Simulation summary

When CdPbCaO2ICl in Cm is calculated with MACE-MPA-0+D3(BJ) (machine-learned potential), the ΔH_f is -1.77 eV per atom.
We ran vdW-DF on Pb4Mg2Se5Te in P3m1 and found that its hole effective mass (harmonic mean over directions) is 0.875 m0.
When Mg8SeSTe6 in Pm is calculated with HISS, the volume is 31.0 Å³/atom.
We ran SG4 on AgBSSe in I2_12_12_1 and found that its orientationally averaged electronic relative permittivity ε_r,∞ is 8.785 and its mean long-wavelength refractive index is 2.964.
We ran LDA on Co4RuWSi4 in Cmmm and found that its computed energy gap is 0.00 eV.
When K2LiP in R3m is calculated with optB88-vdW (remark: doubtful: it relaxed to a cell whose proportions differ from the given one's by over 8%), the ΔH_f is -0.49 eV per atom.
When ZrTa5 in Cmmm is calculated with PET-OMat-S (machine-learned potential), the volume is 19.0 Å³/atom.
When Al2BP2As in I-4m2 (-1.6% biaxial strain in the (001) plane) is calculated with r2SCAN, the out-of-plane strain ε_⊥ for the (001) orientation is 1.091 %.
We ran r2SCAN on Co2MoTi2Ta in Fmm2 and found that its electrical resistivity at 300 K is 106.5 micro-ohm cm.
We ran SCAN+rVV10 on Cd2B in P-3m1 (on the lattice of Mg2B) and found that its DOS near E_F (about ±0.2 eV) is 0.282 states/eV per atom.
We ran PBEsol on Bi4O7 in P-1 (remark: without LO-TO splitting) and found that its ω_max(Γ) is 621 cm-1.
When TlCaO6I in P312 is calculated with SevenNet-0+D3(BJ) (machine-learned potential), the ΔH_f is -1.26 eV per atom.